DFT results

When Mo_Al in α-aluminium oxide (space group R3̄c) (charge +2, spin 1/2, about C1 symmetry, nucleus: Al with 6 O at 1.84 to 1.96 Å, 3.32 Å from the atom with the most spin) is calculated with PBEsol on HSE06 geometries (remark: the isotropic part lacks core polarization), the ²⁷Al isotropic hyperfine coupling constant is 20.1 MHz and the ²⁷Al anisotropic hyperfine constant b (A∥ = a + 2b) is 1.71 MHz.
We ran rev-vdW-DF2 on HCOO on EtCp-precovered Rh(211) (1.7 EtCp/nm²) (1.78 nm² cell) (remark: this method missed its lab check on clean surfaces; the clean surface's cell may differ in width) and found that its adsorption energy penalty vs. the clean surface (positive = weaker binding) is -0.13 eV.
We ran harmonic transition-state theory on r2SCAN+rVV10//rev-vdW-DF2 on the reaction MoH2(EtCp)2* → MoH2(cyclo[C(CH2CH2)CHCHCHCH])(EtCp)* + H* on Mo(110) precovered with 1.7 (EtCp) per nm² (1.75 nm² cell) (remark: the same calculation in rev-vdW-DF2 missed its lab check on clean surfaces' barriers; an adsorbate's ring lies on the surface, and has nearly left its metal; may be too fast, as any rise to the separated fragments isn't counted) and found that its log10(k_f/s⁻¹) at 200 °C is 1.1, its log10(k_f/s⁻¹) at 300 °C is 3.0 and its log10(k_f/s⁻¹) at 400 °C is 4.4.
We ran LC-ωPBE-D3(BJ)/SMD//B3LYP-D4 on cleavage of the Si–O bond in Si(CH₃)F₂-OSiH₃, a molecular model of low-k organosilicate glass, by aqueous HF + H₃O⁺ (3 further explicit waters, etchant at 1 mol/L, its parts already together, associative path) (remark: this method missed its lab check) and found that its Gibbs energy of activation at 25 °C taken as the largest increase from the reactants or any preceding minimum is 69.7 kJ mol⁻¹ and its log10 of the per-bond transition state theory rate in s⁻¹ at 25 °C with 1 M preformed etchant complex is 0.6.
When Zn diffusion along the Cu Σ5(001) twist GB (fcc) is calculated with DFT-r2SCAN (remark: this method missed its lab check), the ΔE_seg (reference: most stable solute site in bulk Cu, negative = segregation favored) is -0.12 eV.
When the reaction SiCl2I* → SiCl2* + I* on Si-terminated HfSi(210) (axes b < c < a) is calculated with optB88-vdW//rev-vdW-DF2 (remark: not checked against measurements), the reaction energy for separately adsorbed reactants and products is -0.22 eV.
We ran RPBE on r2SCAN geometries on Mnᵢ in Ta₄N₅ (space group I4/m) (remark: not checked against measurements) and found that its heat of solution of Mn from bulk manganese is 1.83 eV.
We ran r2SCAN on HSE06 geometries on a nearest-neighbor Hᵢ–La_Zr pair in hafnium zirconate (space group Pc) (polar orthorhombic phase, Hf and Zr in alternate (001) planes, charge -1, spin 1/2, about C1 symmetry, nucleus: O with 2 Hf at 2.13 to 2.19 Å and 2 Zr at 2.14 to 2.18 Å, 2.18 Å from the atom with the most spin) (remark: this charge is never the stable one; in a test radical the isotropic part was over 25% off the all-electron value) and found that its ¹⁷O A_iso is -6.80 MHz and its anisotropic ¹⁷O hyperfine coupling constant b (A∥ = a + 2b) is -6.22 MHz.
When C on O's site next to Sn on Hf's site in monoclinic HfO2 (space group P21/c) (on the O site with 4 Hf neighbours at a mean 2.20 Å, net spin 1 μB at charge -1 and 0 μB at charge -2) is calculated with DFT-HSE06 (remark: one charge is never the lowest (negative U); such barriers missed their lab check, and real ones can be far lower), the classical activation energy for electron capture at charge -1, from the CC diagram is 0.77 eV and the Marcus-theory energy barrier to electron capture, initial charge -1 is 0.76 eV.
When the band of the rock of NH2 bonded to Al (6 modes per cell) at the reacting site before the step N-H* + HfCl4 → N-HfCl3* + HCl on AlN(101̄0) fully covered with Al–NH₂ and N–H groups (one adsorbate per top-layer Al or N) (0.9 nm² cell) is calculated with r2SCAN+rVV10, the harmonic freq. (intensity-weighted avg.) is 730 1/cm and the harmonic band position after H → D exchange is 542 1/cm.
When Tiᵢ in germanium (at the measured lattice, charge +2, spin 1, about C3v symmetry, nucleus: Ge with 4 Ge at 2.44 to 2.45 Å, 5.02 Å from the atom with the most spin, mean of 3 alike) is calculated with DD-PBE0 on HSE06 geometries (remark: the isotropic part lacks core polarization), the ⁷³Ge Fermi contact hyperfine interaction is -8.06 MHz and the uniaxial part (A∥ − A_iso)/2 of the Ge-73 hyperfine tensor is -0.11 MHz.
We ran HSE06 on r2SCAN geometries on an In atom (bonded to 6 O at 2.03 to 2.47 Å) in a-In–Ga–Zn–O with cation ratio In:Ga:Zn = 5:1:3 (defect-free, quenched sample 6) (remark: such values missed their lab check, which had only other elements; a learned potential made the glass) and found that its ¹¹⁵In quadrupole coupling C_Q (eQV_zz/h) is -284 MHz.